Simulation summary

Compound, Symmetry, Case, Method, Remark, Result
CuZn3InS5, P1, -, MS1, -, calculated largest Eg near the Fermi energy 1.234 eV; calculated gap between the highest occupied and lowest unoccupied levels 1.234 eV
Ge2SnF8, No. 12, "isolated sheet, 3 layers", r2SCAN+rVV10, -, calculated band gap 3.94 eV
MnSb4Se7, No. 12, "neutral oxygen at an interstitial site, 36-atom cell", r2SCAN+rVV10, "not the ground state; doubtful: the moment doesn't fit the electron count, so bands are partly filled on this k-mesh", calculated largest Eg near the Fermi energy 0.661 eV; calculated gap between the highest occupied and lowest unoccupied levels 0.000 eV
Cd8Se5Te3, P3m1, -, DFT (r2SCAN), -, a 4.452 Å; c 29.06 Å
(100) Ta2Co surface, No. 140, 9.1 Å film, DFT (r2SCAN), -, mean distance to the closest neighbouring atom 2.506 Å; film thickness (nucleus to nucleus) 7.590 Å; minimum nearest-neighbour distance 2.427 Å
(10-10) Ca3ZnAl3Ge2 surface, No. 189, 12.1 Å film, DFT (r2SCAN), -, surface formation energy 0.93 J/m²
Si8CGe7, Pmm2, "Sb substituting for Si (site 4 of 6), 1 in 16", DFT (r2SCAN), -, a 3.876 Å; unit-cell parameter b 7.688 Å; c 10.78 Å; avg. dopant–NN distance (4 neighbors) 2.560 Å; per-atom volume change ΔV/V0 1.820 %
AgSnBi, No. 216, "neutral tin-on-silver antisite, 24-atom cell", MGGAC, -, density of states within about 0.4 eV of the Fermi energy 0.354 states/eV per atom
BaMgCu, P4/nmm, -, DFT (LDA), -, density of states within about 0.2 eV of the Fermi energy 0.754 states/eV per atom
NbMo2Se4Te2, -, sheet, DFT (r2SCAN), -, density of states within about 0.4 eV of the Fermi energy 0.459 states/eV per atom
LaBiO2Te, No. 107, "lead at the bismuth position, 1 in 5", r2SCAN+rVV10, "doubtful: the moment doesn't fit the electron count, so bands are partly filled on this k-mesh", net μ_spin per cell 0.750 Bohr magnetons; maximum local spin moment 0.132 Bohr magnetons
La2W2O9, P-1, "Ba substituting for La (site 2 of 2), 1 in 4", SOGGA, -, net μ_spin per cell 0.999 Bohr magnetons; maximum local spin moment 0.463 Bohr magnetons
RbLuO2, No. 194, -, DFT (PBEsol), doubtful: two programs disagree under PBEsol, average electron effective mass 0.37 mₑ
Fe5Ir, No. 123, -, DFT (PBEsol), -, "speed of sound (shear waves, polycrystal) 3.025 km/s; θD from elastic constants 444.8 K"
BaSrBi4O12, No. 12, -, DFT (PBEsol), -, average electron effective mass 0.41 mₑ
CrGeO4, No. 109, -, BEEF-vdW, -, magnetic moment 0.33 μ_B/atom
Ta3B2, No. 127, "nickel at the tantalum position (6-fold site), 1 in 18", DFT (PBEsol), -, energy of substitution 2.92 eV
Ga7PAs2Sb4, No. 44, "neutral antimony vacancy defect (site 4 of 4), 28-atom cell, from the pure elements", DFT (PBEsol), -, E_form 2.34 eV
IrRhZn4Si2, -, "(11-20) surface slab, about 8 Å thick", v2-sregTM, -, density of states within about 0.2 eV of the Fermi energy 0.303 states/eV per atom
Hf5TiNi4Zn2, No. 139, -, DFT (PBEsol), -, mean atomic volume 15.7 Å3/atom
(10-10) UHg2 surface, No. 191, 4.4 Å film, PBEsol+SOC, doubtful: the reference from which the result counts may be unsound, surface formation energy 1.07 J/m²
Mg7CdGe4O16, No. 20, middle pair, PBE0+SOC, -, calculated largest Eg near the Fermi energy 5.220 eV; calculated gap between the highest occupied and lowest unoccupied levels 5.220 eV
Ir2CoAl4, No. 166, "neutral aluminum vacancy defect (11-fold site), 28-atom cell, from the pure elements", mBEEF, doubtful: it includes the strain energy of another functional's geometry, E_form 4.01 eV
(110) CaLaZn surface, No. 107, 10.2 Å film, DFT (r2SCAN), -, density of states within about 0.2 eV of the Fermi energy 1.058 states/eV per atom